Computed values

PET-MAD-S 1.6+D3(BJ) (machine-learned potential) predicts that InKCl$_{3}$ (space group R3, #146) has a bulk modulus K of 20 GPa.

DFT-r2SCAN gives SnSc$_{2}$YC (space group P4/mmm, #123) a bulk modulus K of 99 GPa.

DFT-PBEsol predicts that InNiRhMg (space group F-43m, #216) has a bulk modulus K of 139 GPa.

DFT-PBEsol gives LiPtLa$_{2}$Mg$_{4}$ (space group Amm2, #38) a bulk modulus K of 47 GPa.

DFT-PBEsol gives Fe$_{2}$Y$_{2}$O$_{5}$ (space group P4$_{2}$/m, #84) a bulk modulus K of 171 GPa.

PET-OMAD-S (machine-learned potential) gives Al$_{3}$In$_{5}$PSb$_{7}$ (space group Pmm2, #25) a bulk modulus K of 47 GPa.

DFT-PBEsol predicts that SnCa$_{2}$Se$_{4}$ (space group Cmmm, #65) has a bulk modulus K of 37 GPa.

DFT-r2SCAN predicts that Al$_{3}$Zn$_{3}$Ag$_{2}$ (space group R32, #155) has a bulk modulus K of 96 GPa.